ScMnNiSb2 in I212121; r²SCAN; ΔH_f -0.6 eV per atom
NbSrB4 in P6/mmm, No. 191, spin-restricted; r²SCAN; ΔH_f -0.4 eV per atom
IrSeI in P3m1; r2SCAN+rVV10; ΔH_f -0.2 eV per atom
AuCu2LiF8 in P-1, No. 2; r²SCAN; ΔH_f -1.9 eV per atom
Zn(OH)2·2H2O in C2, No. 5; r2SCAN+rVV10; ΔH_f -1.1 eV per atom
Al3ScCO4 in R3m, No. 160; r²SCAN; ΔH_f -2.5 eV per atom
cadmium selenide in Cmcm, No. 63; r2SCAN+rVV10; ΔH_f -0.6 eV per atom; vs measured: CdSe (α (hexagonal), P63mc): formation enthalpy -136 kJ/mol (298 K)
Na2Fe3Cl8 in R-3m; r²SCAN; ΔH_f -1.4 eV per atom
Ca3Li2Si2B12 in I4/mmm, No. 139; r²SCAN; ΔH_f -0.4 eV per atom
Pb2PtI in R-3m, No. 166; r²SCAN; ΔH_f -0.3 eV per atom
Ga2Zn2Hf in Cmmm, No. 65; PBE; ΔH_f -0.3 eV per atom
CuSrSb in P63/mmc, No. 194; r²SCAN; ΔH_f -0.8 eV per atom
V2SI2 in P-3m1, No. 164; r2SCAN+rVV10; ΔH_f -1.0 eV per atom
CuAg2CsSe3 in P42/mmc, No. 131; r2SCAN+rVV10; ΔH_f -0.4 eV per atom
NaZn4Sb3 in P-6m2; r²SCAN; ΔH_f -0.2 eV per atom
Re(PO4)F in P-1; r2SCAN+rVV10; ΔH_f -2.1 eV per atom